DFT results

Task: estimate the PBEsol on rescaled r2SCAN geometries result for cleavage fracture on a (100) plane decorated with Ta_Cu substitutional defects in Cu in Fm-3m (Ta coverage 3.92 atoms nm⁻² or 1 per 4 primitive 1×1 cells, no net cell charge, cleavage through a 1.79 Å interlayer gap) (remark: the same calculation in r2SCAN missed its lab check).
Answer: relaxed ΔW_sep per Ta atom (bulk-to-surface E_seg, negative if embrittling) 0.53 eV and relative shift of the relaxed separation work from the pure-crystal value 9.1 %

Task: estimate the r2SCAN+rVV10 result for a gain peak (mostly the O-H stretch of hydrogen-bonded OH bonded to Si) in the infrared difference spectrum (after less before, reacting groups only, field normal to the surface, 20 cm-1 line width) of the step O-HfCl3* + H2O2 → O-HfCl2(OOH)* + HCl (earlier: HfCl4 binds at O-H and loses Cl as HCl) on α-cristobalite SiO2(101) with 4.9 single silanols per nm² (1.6 nm² cell) (remark: such values missed their lab check in r2SCAN+rVV10; the product may have lower forms).
Answer: harmonic vibrational wavenumber ν̃ 3552 1/cm

Q: What does r2SCAN with semicore states give for a Zn atom (bonded to 4 O at 1.88 to 2.07 Å) in amorphous 1:1:2 indium-gallium-zinc oxide (defect-free, melt-quenched sample 7) (remark: such values missed their lab check; a learned potential made the glass)?
A: The ⁶⁷Zn quadrupole coupling constant (C_Q) is 22.1 MHz.

Q: What does r2SCAN on r2SCAN+rVV10 geometries give for a Ru atom (in C8H10O2Ru; bonded to 6 C, and to 3 Ta of the surface) of the adsorbed product of the step Ru(dmbd)(CO)3 → Ru(dmbd)(CO)2* + CO* (dmbd = 2,3-dimethylbutadiene) on clean Ta(110) surface (at a coverage of 0.81/nm²) (remark: the product may have lower forms)?
A: The net Bader charge of the ruthenium atom in the ground state is 0.20 e, the Ru Bader charge (core-hole state, incl. hole charge) is -0.13 e and the ΔN_Bader of the adsorbate (core-hole state minus ground state, overestimates charge transfer) is 1.02.

Task: estimate the r2SCAN+rVV10 result for a free-standing (-111) film of 6 cation layers cut from monoclinic (P21/c) ZrO2 (with 2 H2O taken up on each face, doped with 2 Al for Zr and 1 O vacancy per 44 Å² cell, dopants in the second cation layer) (remark: not checked against measurements).
Answer: mean doping-induced bond-vector change in cation layer 1 from the dopant-side face 0.55 Å, mean doping-induced bond-vector change in cation layer 2 from the dopant-side face 0.64 Å, mean doping-induced bond-vector change in cation layer 3 from the dopant-side face 0.27 Å, mean doping-induced bond-vector change in cation layer 4 from the dopant-side face 0.13 Å, mean doping-induced bond-vector change in cation layer 5 from the dopant-side face 0.07 Å and mean doping-induced bond-vector change in cation layer 6 from the dopant-side face 0.05 Å

Task: estimate the r2SCAN+rVV10 with HSE06 band edges result for Ba_Al in ordered AlSb0.75As0.25 in P-43m (ordered alloy, under the most favorable growth conditions for the defect, Δμ_Ba = -2.43 eV and Δμ_Al = -0.35 eV relative to the elemental phases) (remark: not converged with the cell's size; the defect may not keep this charge in a larger cell; not checked against measurements).
Answer: defect formation energy at the valence band maximum (q = +2) 2.78 eV

Task: estimate the ωB97M-V/SMD//B3LYP-D4 result for Si–N bond cleavage in Si(OH)2F-NHSiH3 (a silicon nitride cluster model) by OH⁻ with N(CH3)4⁺ in aqueous solution (associative mechanism, 3 additional explicit waters, preformed etchant complex at 1 mol/L) (remark: this method missed its lab check).
Answer: Gibbs free energy of association of the separated reactants into the reactant complex at 25 °C -36.5 kJ mol⁻¹, ΔG_TS1 vs. isolated reactants (Si–O bond making plus 2 H transfers, T = 25 °C) 24.2 kJ mol⁻¹, ΔG(INT1, adduct) at 25 °C relative to separated reactants -28.3 kJ mol⁻¹, free energy of the hydrogen-transfer transition state TS2 with respect to the isolated reactants at 25 °C 11.0 kJ mol⁻¹, G(INT2, adduct) − G(separated reactants) at 25 °C 3.7 kJ mol⁻¹ and G(INT3, adduct) − G(separated reactants) at 25 °C -8.4 kJ mol⁻¹

Q: What does HSE06 give for Al on N's site in wurtzite AlN in P63mc (net spin 1 μB at charge +3 and 0 μB at charge +2, in a metastable form at charge +2) (remark: one charge is never the lowest (negative U); such barriers missed their lab check, and real ones can be far lower)?
A: The height of the crossing point above the initial-state minimum in the configuration coordinate diagram, electron capture at q = +3 is 2.03 eV, the non-radiative electron-capture barrier by Marcus theory, starting from charge state +3 is 1.53 eV, the ΔEb for hole capture, q = +2 (classical, from potential energy curves along the configuration coordinate) is 0.96 eV and the Marcus barrier height for hole trapping at the defect with charge +2 is 0.82 eV.

Q: What does r2SCAN+rVV10 give for the band of the bend of CH bonded to two C and Co (mixed with the C-C stretch of CH bonded to two C and Co; the 3rd highest in wavenumber of 6 such; 2 modes per cell) at the reacting site after the step CoCp(CO)2 → Co(C5H5)(CO)* + CO* on clean Mo(110) surface (slab model with a cell area of 1.1 nm²) (remark: such values missed their lab check in r2SCAN+rVV10; the product may have lower forms)?
A: The harmonic frequency ω of the band's lowest-frequency mode is 1055 1/cm and the highest harmonic frequency in the band is 1072 1/cm.

Q: What does rev-vdW-DF2 give for the surface reaction Ti(CH3)Cl3* + H* ⟶ TiCl3* + CH4* over Al-terminated Al3Ti(110) with 17.1 nm⁻² of preadsorbed H (periodic surface cell of 1.4 square nanometres) (remark: the layer rearranges into a higher form than its reference, and a lower one may exist; the search may have missed a lower arrangement of the layer)?
A: The TS Ti···C distance (bond cleavage) is 2.26 Å, the dTS(C-H), forming bond is 1.51 Å, the magnitude of the TS imaginary frequency with the slab atoms held fixed is 891 1/cm, the Q_ads^TS (Bader, net) is -1.51 e and the ZPE correction to Ea,fwd is 0.02 eV.

Task: estimate the r2SCAN result for a Zn atom (bonded to 4 O; 2.94 Å from the defect) at interstitial H (charge -1; as H on metal; nearest metals In at 1.8 Å, In at 2.7 Å, Zn at 2.9 Å, In at 2.9 Å and Zn at 3.5 Å) in amorphous indium-zinc oxide (1:1 In:Zn) (remark: not checked against measurements; a learned potential made the glass; the structure isn't a minimum in HSE06; usually not the lowest form at this charge; without the cell's charged background, about 0.2 eV higher per unit of positive charge; with the core hole its sign may differ).
Answer: Zn 1s binding energy shift in the initial-state approximation, relative to the Zn mean in the pristine film -0.07 eV and initial-state ΔBE(Zn 1s) vs. the same atom without the defect -0.17 eV

Q: What does r2SCAN give for Hf substituting for Zr at the cation-centred (111) coherent twin boundary in ZrN in Fm-3m?
A: The Bader charge on Hf at the site closest to the fault plane is 1.85 e, the dNN(Hf), site closest to fault plane is 2.315 Å, the QTAIM charge of Hf at a site remote from the fault is 2.15 e, the shortest interatomic distance to Hf at a site far from the fault is 2.247 Å and the V_rel (far from the fault) is -1.0 Å^3.

Q: What does RPBE//rev-vdW-DF2 give for formation of cyclo[C(CH2CH3)(SiI2)CHCHCHCH]* and I* from cyclo[C(CH2CH3)(SiI3)CHCHCHCH]* on the CoSi2(110) facet with Co/Si termination (remark: further bonds break past the saddle; the reactant is unbound in this method, so this means little)?
A: The transition-state energy relative to the adsorbed reactant is 0.42 eV.

Q: What does ωB97X-D3(BJ) give for gaseous SiI2(NH2)2?
A: The molecular dipole moment is 2.34 D.

Q: What does PBEsol ΔSCF on r2SCAN+rVV10 geometries give for a C atom (in C4FeO4; bonded to O and Fe; C-O 1.15 Å, C-Fe 1.79 Å; one of 2 alike) of the adsorbed product of the step Fe(CO)5 → Fe(CO)4* + CO on hydroxylated α-Al2O3 (0001) facet with bridge-bonded OH at a surface concentration of 15.3/nm² (at a coverage of 0.73/nm²) (remark: its lab check passed, but had no case like this; the product may have lower forms; less sure, as electrons probably drifted into a level that the hole pulls down)?
A: The BE(C 1s) relative to E_vac of the surface prior to adsorption (single-line experimental calibration) is 291.76 eV.

Q: What does dielectric-dependent range-separated hybrid r2SCAN give for the Ta_W defect in freestanding single-layer 2H-WSe2 at −2% biaxial strain (remark: a charge is only barely stable)?
A: The favored charge state with the Fermi energy at the gap centre is -1 e, the maximum stable defect charge q_max is 1 e and the q_min (stable charge states) is -1 e.

Q: What does optB88-vdW//rev-vdW-DF2 give for CH3O on the Ru(0001) surface at a cod precoverage of 1.3 molecules nm⁻² (1.59 nm² cell, cod: 1,5-cyclooctadiene) (remark: the same calculation in rev-vdW-DF2 missed its lab check on clean surfaces; the clean surface's cell may differ in width)?
A: The change in adsorption energy relative to the clean surface (positive = weaker binding) is 0.10 eV.

Q: What does RPBE-D3//r2SCAN+rVV10 give for ClF3 on hydroxylated bixbyite In2O3(111) with 3.4 bridging OH per nm² (coverage 0.56 per nm², reacted: split into OFCl (with O from the surface, unbound) and 2 × F (on In), 2 Cl-F bonds opened) (remark: not checked against measurements; other products may be lower)?
A: The reactive adsorption energy relative to the gas-phase molecule (negative = exothermic) is -2.47 eV.

Q: What does HSE06 (partly with r2SCAN force constants) + T-matrix and Boltzmann transport give for Pd_Ga in beta-Ga2O3 in C2/m (1×10²⁰ defects per cm³ on octahedral gallium sites, each of charge +1, ignoring scattering by free electrons and holes, mean over crystal directions) (remark: the same calculation in r2SCAN missed its lab check on dopants that give free carriers; the defect's scattering is probably a little low)?
A: The lattice thermal conductivity κL at 300 K for a boundary mean free path of 20 nm is 5.39 W/m-K, the lattice thermal conductivity κL at 300 K for a boundary mean free path of 100 nm is 8.58 W/m-K and the lattice thermal conductivity κL at 300 K for a boundary mean free path of 1000 nm is 12.8 W/m-K.

Task: estimate the rev-vdW-DF2 result for CH3CHCH2 adsorbed on Al-terminated Ni2Al3(10-11).
Answer: change in zero-point energy upon adsorption 0.01 eV, Bader net charge Q_ads -1.35 e, ΔWF on adsorption, 1.21 nm² per adsorbate 0.19 eV and upper end of the adsorbate's harmonic vibrational spectrum 2963 1/cm

Q: What does HISS give for F on C's site in 3C-SiC in F-43m (net spin 0 μB at charge +3 and 1 μB at charge +2) (remark: such values missed their lab check)?
A: The vertical photoluminescence energy for electron capture at charge +3 is 1.02 eV, the vertical optical ionization energy, electron to the conduction band, initial charge state +2 is 1.41 eV, the vertical luminescence energy for valence-band hole capture, initial defect charge +2 is 1.34 eV and the vertical photoionization energy for hole emission from charge state +3 is 1.73 eV.

Task: estimate the ωB97M-V//ωB97X-D3(BJ) result for gaseous Ru(SiH2Cl)Cl3.
Answer: singlet–triplet gap (ES − ET) 11.2 kJ mol⁻¹

Q: What does HSE06 give for the C_O–Cu_i center in monoclinic HfO2 (charge 0, spin 1/2, on the O site with 4 Hf at a mean 2.20 Å, about C1 symmetry, nucleus: O with 3 Hf at 2.05 to 2.14 Å, 2.9 Å from the atom with the most spin)?
A: The ¹⁷O Fermi contact term is -8.67 MHz, the anisotropic part b of the ¹⁷O hyperfine interaction (A∥ = a_iso + 2b) is -4.06 MHz, the e²qQ/h for ¹⁷O is 0.82 MHz, the quadrupolar asymmetry parameter ηQ is 0.76, the integrated spin magnetization in the atom's Voronoi volume is 0.027 electrons and the PAW-sphere s spin population of the atom is 0.001 electrons.

Q: What does LAK on r2SCAN geometries give for an O atom (bonded to 2 In and 1 Ga; 2.65 Å from the defect) at interstitial H (charge -1; as H on metal; nearest metals Ga at 1.7 Å, In at 2.1 Å, In at 2.1 Å, In at 2.9 Å and Ga at 3.2 Å) in amorphous 3:2:1 indium-gallium-zinc oxide (remark: such values missed their lab check; a learned potential made the glass; usually not the lowest form at this charge)?
A: The ¹⁷O quadrupolar coupling constant C_Q is 5.71 MHz.

Q: What does r2SCAN+rVV10 on rev-vdW-DF2 geometries give for an ordered monolayer of the phosphonic acid C8H19O3P (R-PO(OH)2 → RPO3* + H2, R = octyl) on bare Al(111) surface (packing density 3.63 molecules/nm², 1 per supercell) (remark: not checked against measurements; a thicker slab binds a little more weakly)?
A: The ΔE_rxn per molecule (vs uncoated surface + gas, negative if favourable) is -3.87 eV.

Task: estimate the DD-PBE0 on HSE06 geometries result for Mg on Zn's site next to W on In's site in InGaZnO4 in P2/m (Ga and Zn ordered in rows, charge +1, spin 1, on the In site with 6 O at a mean 2.19 Å, about C1 symmetry, nucleus: W with 6 O at 2.02 to 2.12 Å, part of the defect and with the most spin) (remark: sensitive to the k-mesh).
Answer: integrated spin magnetization in the atom's Voronoi volume 1.534 electrons

Task: estimate the HSE06 on r2SCAN geometries result for an O atom (of a hydroxyl; neighbours Ga at 1.88 Å (which has 3 O), Ga at 1.90 Å (4 O); H at 1.013 Å; 1.01 Å from the defect) at an O vacancy holding two H (charge +2; as one H on metal and a hydroxyl; the missing O was bonded to 1 In and 2 Ga; nearest metals Ga at 1.8 Å, Ga at 1.9 Å, In at 2.5 Å, Ga at 3.2 Å and Ga at 3.6 Å) in amorphous indium-gallium oxide (1:5 In:Ga) (remark: such values missed their lab check; a learned potential made the glass).
Answer: ¹⁷O quadrupolar coupling constant C_Q 6.55 MHz and ηQ 0.29

Q: What does ωB97X-D3(BJ) give for the transition state of the gas-phase ligand exchange Mo(CH2CHCH2)Cp(CO)2 + TiCl4 → MoCpCl(CO)2 + Ti(CH2CHCH2)Cl3 (singlet path, step 2 of 2)?
A: The d(Ti–C) for the bond formed by the reaction is 2.07 Å and the Ti-C Mayer bond order (bond formed by the reaction) is 1.17.

Task: estimate the ωB97M-V/SMD//B3LYP-D4 result for the aqueous oxidation of the Ge-Ge bond of GeH2(OH)-GeH3 (a cluster model of germanium) by H2O2 with F⁻ (3 further explicit waters, etchant at 1 mol/L, its parts already together, one-step oxidation) (remark: this method missed its lab check; ωB97M-V's barriers for Ge and SiGe are far above those from measured etch rates).
Answer: Gibbs energy of activation at 25 °C taken as the largest increase from the reactants or any preceding minimum 133.3 kJ mol⁻¹ and log10 of the reaction rate per bond in 1/s from the Eyring equation at 25 °C with the preassociated etchant complex at 1 M -10.6

Q: What does transition-state theory on PBEsol give for a single Mg adatom at an A step (with a square microfacet) of Ti(0001) (remark: the same calculation in r2SCAN+rVV10 missed its lab check on barriers; the prefactor is assumed, and may be tenfold off)?
A: The per-path rate constant for interlayer exchange down the step at 25 °C is 0.00017 s⁻¹, the per-path rate constant for interlayer exchange down the step at 100 °C is 0.32 s⁻¹, the per-path rate constant for interlayer exchange down the step at 250 °C is 1700 s⁻¹ and the per-path rate constant for interlayer exchange down the step at 400 °C is 200000 s⁻¹.

Task: estimate the HSE06 on r2SCAN geometries result for an In atom (bonded to 6 O; 3.95 Å from the defect) at an O vacancy holding one H (charge +1; as H on metal; the missing O was bonded to 1 In and 3 Zn; nearest metals Zn at 1.9 Å, Zn at 2.3 Å, Zn at 2.5 Å, In at 2.8 Å and Zn at 3.8 Å) in amorphous In-Ga-Zn oxide (In:Ga:Zn = 2:1:2) (remark: such values missed their lab check, which had only other elements; a learned potential made the glass).
Answer: ¹¹⁵In quadrupolar coupling constant C_Q 133 MHz

Q: What does RPBE//r2SCAN+rVV10 give for the reaction H(surface) + HI(g) → I(surface) + H2(g) on H-terminated Si(110) (one H per top Si atom) with 0.8 H per nm² replaced by I (in-plane supercell area: 1.25 nm2) (remark: r2SCAN+rVV10 missed its lab check on metals)?
A: The average reaction energy from zero to this coverage is -0.51 eV.